DFT-PBE gives a magnesium dopant on a silicon site (Mg(Si)) (site 6 of 8) in SnSi2 (#156) (substituted fraction x = 1/32) (remark: doubtful: it includes the strain energy of another functional's geometry) a substitution energy of 0.9 eV.
DFT (LDA) predicts that a titanium dopant on an antimony site (Ti(Sb)) (site 1 of 3) in a sheet of BiSb3Se6 (substituted fraction x = 1/6) (remark: doubtful: it includes the strain energy of another functional's geometry) has a substitution energy of -1.8 eV.
DFT-PBE predicts that a selenium dopant on a phosphorus site (Se(P)) (next to 6 Al) in Al2ScP3 (#187) (substituted fraction x = 1/12) has a substitution energy of -0.6 eV.
PBE+D3(BJ) predicts that an arsenic dopant on a sulfur site (As(S)) (site 3 of 3) in ordered SnS1.5Se0.5 (#156) (substituted fraction x = 1/12) has a substitution energy of 1.8 eV.